Computed values

Formula  Space group  Case  Method  Remark  Result  observed
Cu<sub>2</sub>VO<sub>3</sub>(AsO<sub>4</sub>)  Cm, monoclinic  (021) facet  r2SCAN+U+rVV10  may be polar  surface energy γ 0.75 J/m^2  -
ilmenite-type magnesium metastannate  -  -  HSE06  -  calculated lowest direct bandgap 4.82 eV; calculated SOC-corrected band gap 4.59 eV; ρ 5.64 g/cc; formation energy with respect to competing phases 15 meV per atom  MgSnO3 (phase not stated): optical gap = 3.38 eV (film, direct allowed, spray-deposited from 1:1 Mg:Sn solution, annealed at 500 C, Tauc plot)
Mn<sub>4</sub>RhS<sub>8</sub>  C2/m, monoclinic  -  HSE06  -  calculated lowest direct bandgap 0.35 eV  -
CsKSnBi  Pbcm  (021) surface  r2SCAN+rVV10  -  E<sub>vac</sub> − E<sub>F</sub> 1.95 eV  -
TaVI<sub>6</sub>  R3, rhombohedral  -  r2SCAN  -  rigidity modulus 6 GPa; Young modulus 13 GPa  -
Er2ZnS4  Pnma  P on S's site  r2SCAN, against HSE06's band edges  4f levels left out  ionisation energy of the defect's deepest level with respect to the closer band edge 1.32 eV; dopant acceptor ionisation energy from the valence-band edge 1.32 eV  -
Ti<sub>4</sub>NbO<sub>8</sub>  Cm, monoclinic  -  r2SCAN+U+rVV10  -  ρ 4.60 g/cc; formation energy with respect to competing phases 168 meV per atom; DOS at the Fermi level 0.03 per eV per atom  -
Th<sub>2</sub>Cu  I4/mcm, tetragonal  -  r2SCAN  -  formation energy per atom -0.08 eV per atom  -
Chevrel phase CdMo<sub>6</sub>Se<sub>8</sub>  -  -  r2SCAN  -  formation energy per atom -0.59 eV per atom  -
Tb2PtAl4Si2  I4/mmm  -  r2SCAN  -  formation energy per atom -0.80 eV per atom  -
Ag<sub>8</sub>Ga<sub>7</sub>SbTe<sub>8</sub>S<sub>8</sub>  P1, triclinic  -  HSEsol  -  cell volume per atom 25.4 Å3/atom  -
Cd<sub>2</sub>Sn<sub>2</sub>Sb<sub>3</sub>P  C2, monoclinic  (001) facet  r2SCAN  -  surface energy γ 0.51 J/m^2  -
Sr<sub>2</sub>VN<sub>3</sub>  C2/c, monoclinic  -  HSE06  -  calculated lowest direct bandgap 2.54 eV; calculated SOC-corrected band gap 2.54 eV  -
GaTeI  Pnma, orthorhombic  (010) facet  r2SCAN+rVV10  -  VBM depth below vacuum 5.98 eV  -
β-zinc diphosphide  -  -  HSE06  -  valence-band N<sub>v</sub>*K* at the HSE06 level 4.3; smallest principal hole effective mass (HSE06) 0.18 mₑ; maximum effective mass of holes over all directions with the HSE06 hybrid functional 7.40 mₑ; smallest HSE06-calculated vertical energy distance from the hole band to the next band near the VB edge 0.00 eV; assured HSE06 complexity factor for holes 4.3; assured DOS mass m<sub>d</sub>* for holes from HSE06 1.20 mₑ  -
Y<sub>2</sub>PdGa  P2<sub>1</sub>/m, monoclinic  -  r2SCAN  -  ρ 6.37 g/cc; formation energy with respect to competing phases 45 meV per atom; cohesive energy (E<sub>coh</sub>) 4.59 eV per atom; DOS at the Fermi level 0.62 per eV per atom  -